DFT results

Crystal & Space group & Case & Method & Remark & Formation enthalpy [eV] \\
\hline
GaAuGeTe₄ & I4̄, no. 82 & neutral Te antisite on the Au site, 35-atom supercell, elemental reference states & LDA & doubtful: it includes the strain energy of another functional's geometry & 1.32 \\
ZrHfO4 & I41/a & neutral zirconium-site vacancy (VZr), 24-atom cell, from the pure elements & PBE & - & 13.47 \\